Calculated properties

## Al4Ga4Fe3Y3 [Immm, no. 71]
PBE results
net magnetic moment: 0.00 μB per atom

## CuNi6Co [P4/mmm, no. 123], +1.6% uniaxial strain along [001]
PBEsol results
net magnetic moment: 0.67 μB per atom

## NiMnSe2 [P-3m1, no. 164]
PBE+SOC results
net magnetic moment: 0.77 μB per atom

## CrTaC2 [P3m1, no. 156], on the lattice of TaCrN2
PBE results
net magnetic moment: 0.39 μB per atom

## L12 MnPt3 [Pm-3m]
BLYP results
net magnetic moment: 1.08 μB per atom
observed: saturation moment per atom 1.03 μB (Cu3Au type, 77 K)

## Ni3CoFe4 [I4/mmm, no. 139], +3% uniaxial strain along [001]
r2SCAN results
net magnetic moment: 1.81 μB per atom

## CrTi4Sr5O15 [Cmmm, no. 65]
r2SCAN results
net magnetic moment: 0.08 μB per atom

## AlZnMn2 [P4/mmm, no. 123], +1.5% shear strain between [110] and [001]
PBE results
net magnetic moment: 1.26 μB per atom

## antiperovskite ZnCo3N, spins alternating (111) planes
RPBE results
net magnetic moment: 0.00 μB per atom

## Ni3Pd2Fe4Mn [P4mm, no. 99], +2.25% uniaxial strain along [100]
PBE results
net magnetic moment: 1.76 μB per atom

## NbTi2PbO6 [R32, no. 155]
r2SCAN results
net magnetic moment: 0.10 μB per atom

## vanadium(III) oxide chloride (VOCl) [Pmmn, no. 59]
rev-vdW-DF2 results
net magnetic moment: 0.67 μB per atom

## VTiO4 [Cmmm, no. 65], on the lattice of TiNbO4
LDA results
net magnetic moment: 0.17 μB per atom

## Ni3Co4Cu [P-4m2, no. 115]
PBE results
net magnetic moment: 1.07 μB per atom

## Ni5Pt3CoFe3 [Pmmm, no. 47], +1.5% shear strain between [001] and [100]
PBEsol results
net magnetic moment: 1.25 μB per atom

## BFN (Ba2FeNbO6) [P4/mmm, no. 123], -0.8% biaxial strain in the (110) plane
LAK results
net magnetic moment: 0.48 μB per atom

## tricobalt tetraoxide (Co3O4) [Fd-3m, no. 227]
r2SCAN results
net magnetic moment: 0.68 μB per atom

## antiperovskite Co3SnC [Pm-3m], +2.4% biaxial strain in the (001) plane
LDA results
net magnetic moment: 0.20 μB per atom

## FeBiS3 [R3m, no. 160]
PBEsol results
remark: doubtful
net magnetic moment: 0.54 μB per atom

## VCoAgO4 [Pnma, no. 62]
PBE+U results
net magnetic moment: 0.43 μB per atom

## W2Ni [Fm-3m, no. 225], on the lattice of NiCu2
AM05 results
net magnetic moment: 0.00 μB per atom

## ferrous bromide (FeBr2), freestanding sheet, on the lattice of CuBr2
HSE06 results
net magnetic moment: 1.33 μB per atom

## chromium heminitride (Cr2N) [P-31m, no. 162], on the lattice of Ta2N
PW91 results
net magnetic moment: 0.81 μB per atom

## Pd2FeCrP2 [P-62m, no. 189], on the lattice of CrFeNi2P2
PBE results
net magnetic moment: 0.56 μB per atom

## CrTiNb2N4 [P2/m, no. 10], on the lattice of Hf2TiCrN4
PBE results
net magnetic moment: 0.00 μB per atom

## Fe11Cr12C6 [Fm-3m, no. 225]
PBE results
net magnetic moment: 0.39 μB per atom

## Bi8CuFe2Ba4 [I-42m, no. 121]
PBE results
net magnetic moment: 0.00 μB per atom

## BiFe2AsO6 [R3, no. 146], +3% biaxial strain in the (0001) plane
PBEsol results
net magnetic moment: 0.60 μB per atom

## CoAgFe2 [Cmmm, no. 65]
PBEsol results
net magnetic moment: 1.75 μB per atom

## Ni2Na3F7 [I4/mmm, no. 139]
r2SCAN results
net magnetic moment: 0.00 μB per atom

## Ni2MnMo [Pmmm, no. 47]
PBEsol results
remark: not the ground state
net magnetic moment: 0.00 μB per atom

## MnCoNi2 [Pmmm], +1% uniaxial strain along [001]
PBEsol results
net magnetic moment: 0.00 μB per atom